RPBE gives F at the Σ3 (112)[1-10] symmetric tilt grain boundary in bcc Mo (one solute atom per 0.73 nm²) (remark: only its sign in r2SCAN was checked against measurements) a Rice-Wang change in the work of separation per solute atom (negative if embrittling) (solute at its most stable site on either fracture surface) of -5.14 eV.

PBE0-D3(BJ)//ωB97X-D3(BJ) gives the gas-phase ion-pair formation e⁻ + SnHEt3 → SnEt3⁺ + H⁻ + e⁻ (remark: not checked against measurements) a thermochemical threshold energy at 0 K of 8.58 eV.

HSE gives H at an interstitial site neighboring a Si vacancy (H_i–V_Si) in alpha-quartz SiO2 [P3221] (charge +1, spin 1, about C1 symmetry, nucleus: Si with 4 O at 1.61 to 1.62 Å, 3.29 Å from the atom with the most spin) (remark: the isotropic part lacks core polarization) an isotropic ²⁹Si hyperfine coupling a of 0.04 MHz and an axial ²⁹Si hyperfine coupling b (A∥ = a + 2b) of -0.31 MHz.

HSE06 on r²SCAN geometries gives a Ga atom (bonded to 4 O; 2.64 Å from the defect) at interstitial H (charge -1; as a hydroxyl; nearest metals Ga at 2.3 Å, Zn at 2.5 Å, Zn at 2.5 Å, Zn at 2.5 Å and Ga at 2.6 Å) in a-In–Ga–Zn–O with cation ratio In:Ga:Zn = 4:2:3 (remark: such values missed their lab check; a learned potential made the glass; it may ionize in a larger cell; metals trap two of the electrons, and in HSE06 such forms are almost never as stable as charge +1; the sign means little, as η is near 1) a quadrupole coupling C_Q of ⁷¹Ga of 20.2 MHz.

RPBE//r²SCAN+rVV10 predicts that the reaction Si2H5* → SiH(SiH3)* + H* (decomposition of an adsorbed fragment; the group's H moves to a surface Si atom that is two bonds from its site, and its Si atom bonds to a surface Si atom that is two bonds from its site) at the two atoms of one dimer (Si-Si2H5 and Si-H) on otherwise clean Si(001)-2×1 (2.36 nm² cell) (remark: not checked against measurements; a bare dimer is flat rather than buckled in some state) has a reaction energy (to the product, at the best site found) of -0.67 eV.

optB88-vdW//rev-vdW-DF2 predicts that the elementary step CHCN* + * → CH* + CN* on Si-terminated NiSi2(111) (remark: not checked against measurements) has a reaction energy (each species adsorbed separately) of 0.78 eV.

r²SCAN+rVV10 gives a 5-layer stack of MoS2 in AbA BcB CbC BcB CaC stacking (atomic planes listed from the bottom, A/B/C for anions and a/b/c for cations) (remark: not checked against measurements) a valence band maximum relative to the vacuum above (at Γ) of -5.583 eV, a share of the valence band maximum on layer 1 from the bottom of 4 %, a share of the valence band maximum on layer 2 from the bottom of 22 %, a share of the valence band maximum on layer 3 from the bottom of 35 %, a share of the valence band maximum on layer 4 from the bottom of 30 % and a share of the valence band maximum on layer 5 from the bottom of 9 %.

optB88-vdW on rev-vdW-DF2 geometries gives an ordered monolayer of the amine C12H27N (R-NH2 → RNH2*, R = dodecyl) on (-111) face of bare monoclinic HfO2 (remark: this kind of calculation missed its lab check) a packing density with the lowest energy per molecule (out of 2.29 and 4.58) of 2.29 molecules/nm².